DFT results

| Crystal | Space group | System | Theory | Remark | Result |
|---|---|---|---|---|---|
| Li<sub>4</sub>CuCl<sub>5</sub> | R3m, no. 160 | Mg on the Li site (site 3 of 4), 1 in 16 | BEEF-vdW | doubtful: the moment doesn't fit the electron count, so bands are partly filled on this k-mesh | total spin moment per cell 0.556 μB; largest on-site spin moment 0.030 μB |
| BiAt | C2/m, no. 12 | Se on the Bi site (3-fold site), 1 in 12 | HSE06+D3(BJ) | - | calculated widest DOS gap near the Fermi level E<sub>F</sub> 0.492 eV; calculated gap between the highest occupied and lowest unoccupied levels 0.000 eV |
| ErSCl | Pmmn | sheet, 1 layer | BEEF-vdW | - | largest on-site spin moment 2.725 μB |
| Mg<sub>2</sub>FeO<sub>4</sub> | Fddd, no. 70 | neutral O self-interstitial, 28-atom cell | HSE06 | - | DOS within ~0.4 eV of E<sub>F</sub> 0.120 states/eV per atom; spin polarisation near the Fermi level 100 %; total spin moment per cell 16 μB; largest on-site spin moment 3.831 μB |
| ordered Cd<sub>0.25</sub>Hg<sub>0.5</sub>Zn<sub>0.25</sub>S | P3m1, no. 156 | - | PBEsol | - | G<sub>H</sub> 18.69 GPa; Young's modulus (Voigt–Reuss–Hill average) 51.02 GPa; C<sub>11</sub> 85.11 GPa; C<sub>12</sub> 50.93 GPa; C<sub>13</sub> 46.51 GPa; C<sub>33</sub> 112.3 GPa |
| Cu<sub>2</sub>SiS<sub>3</sub> | Cmc2<sub>1</sub>, no. 36 | B on the Si site, 1 in 6 | r2SCAN | - | lattice parameter a 10.80 Å; length of lattice vector b 6.315 Å; unit cell dimension c 6.009 Å; mean dopant-site bond length (CN = 4) 1.972 Å; relative change in mean atomic volume -2.123 % |
| Ba2MgAu6Si | R-3m | - | PBEsol | doubtful | DOS within ~0.2 eV of E<sub>F</sub> 0.366 states/eV per atom |
| ScPtIn<sub>2</sub> | C2/m, no. 12 | neutral Pt on the In site (4-fold site), 32-atom cell | r2SCAN | - | DOS within ~0.4 eV of E<sub>F</sub> 0.512 states/eV per atom |
| V<sub>2</sub>MoFe | P4/mmm, no. 123 | Co on the Fe site, 1 in 8 | r2SCAN | doubtful: the cells may be in different spin or electronic states, so their differences needn't come from the stated change | energy of substitution -2.11 eV |
| Zr2NbPt9 | P4/mmm | neutral Nb-on-Zr antisite, 24-atom cell | HSE06 | - | DOS within ~0.4 eV of E<sub>F</sub> 0.612 states/eV per atom |
| CoPt<sub>2</sub>Ni | Pmm2, no. 25 | (110) surface plane, 8.6 Å film | r2SCAN | - | net spin moment 0.95 Bohr magnetons per atom |
| In<sub>8</sub>Sn<sub>3</sub> | C2/m, no. 12 | - | HSE06 | - | DOS within ~0.4 eV of E<sub>F</sub> 0.406 states/eV per atom |
| GdHg | - | (110)-oriented slab, about 13 Å thick, with La for the outermost Gd | HSE06 | - | net spin moment 2.37 Bohr magnetons per atom |
| RuO<sub>2</sub> | C2/m, no. 12 | (100) surface plane, 6.9 Å film | vdW-DF-cx | - | DOS within ~0.2 eV of E<sub>F</sub> 0.723 states/eV per atom |
| Mg<sub>8</sub>Au<sub>3</sub>Bi<sub>2</sub> | Cmmm, no. 65 | (010) surface plane, 7.3 Å film | SevenNet-l3i5 (machine-learned potential) | - | E<sub>surf</sub> 0.33 J/m² |
| Ga2TeS | P-3m1 | sheet, 2 layers | r2SCAN+D3(BJ) | - | CBM depth below vacuum 4.33 eV |
| ordered Cs<sub>1.5</sub>Rb<sub>0.5</sub>S | P-4m2, no. 115 | neutral Cs vacancy (site 3 of 3), 24-atom cell, from the pure elements | PBEsol+D3(BJ) | doubtful: it includes the strain energy of another functional's geometry | E<sub>f</sub> 3.21 eV |
| In<sub>3</sub>B<sub>3</sub>P<sub>5</sub>As | P3m1, no. 156 | - | HSE12s | - | DOS within ~0.4 eV of E<sub>F</sub> 0.038 states/eV per atom |
| Sc<sub>3</sub>GeTe<sub>2</sub> | Fddd, no. 70 | (001) surface plane, 18.0 Å film | LDA | - | workfunction 3.92 eV |
| Sc<sub>3</sub>Pt<sub>7</sub>Si<sub>4</sub> | P-1, no. 2 | Hf on the Sc site (16-fold site), 1 in 6 | HSE06 | - | energy of substitution 0.92 eV |
| Y3Cu2In3 | P-62m | (10-10) surface, 19.4 Å film | HSE03 | - | calculated band gap E<sub>g</sub> 0.00 eV |
| Ag2CoIrTe4 | P2/m, no. 10 | - | LDA | doubtful: it includes the strain energy of another functional's geometry | enthalpy of mixing ΔH<sub>mix</sub> from the R-3m end members AgIrTe<sub>2</sub> and AgCoTe<sub>2</sub> 19.54 meV per atom |
| BaYCuSe<sub>3</sub> | P2<sub>1</sub>/m, no. 11 | (010) surface plane, 8.2 Å film | r2SCAN+SOC | doubtful: it includes the strain energy of another functional's geometry | E<sub>surf</sub> 0.66 J/m² |
| CaIr<sub>2</sub>RhAl<sub>4</sub> | R-3m, no. 166 | (10-10) surface plane, 3.6 Å film | HSE06 | doubtful: it includes the strain energy of another functional's geometry | E<sub>surf</sub> 1.85 J/m² |